Task: estimate the PBEsol result for Cs₄NiAs₂Cl₁₂ (R-3m, No. 166).
Answer: calculated density 3.685 g/cm^3, ⟨dNN⟩ 2.596 Å, cell parameter a 7.198 Å, lattice parameter c 35.12 Å and average distance from the Ni site to its 6 nearest neighbors 2.387 Å

Task: estimate the r2SCAN result for Ba₂BiTaO₆ (P4/mmm, No. 123).
Answer: D(E) averaged from about 0.2 eV below to about 0.2 eV above EF 0.088 states/eV per atom

Task: estimate the GFN1-xTB (tight binding) result for Si₂GeSn (P-4m2, No. 115) (+0.75% biaxial strain in the (001) plane).
Answer: strain energy Es 0.814 meV/atom and mean in-plane stress (negative in compression) 0.665 GPa

Task: estimate the revTPSS result for Sr₂IrPdO₆ (I4/m, No. 87) (on the lattice of Sr2IrNiO6).
Answer: calculated E_gap 0.00 eV

Q: What does r2SCAN give for Rb₄CrPtF₁₂ (R-3m, No. 166) (on the lattice of K4CrPtF12)?
A: The total magnetic moment per atom is 0.11 μB per atom.

Q: What does PBEsol give for Y2SiWO8 (I-4)?
A: The mean atomic volume is 11.5 Å³ per atom.

Q: What does PBE give for In₂GaAl₂P₅ (R3m, No. 160) (+1% biaxial strain in the (10-10) plane, other dimensions held)?
A: The calculated E_gap is 1.13 eV.

Q: What does PET-OMat-S (machine-learned potential) give for AlAs (-2% biaxial strain in the (001) plane)?
A: The min. optical phonon freq. at Γ (imag. as negative) is 354.0 cm⁻¹.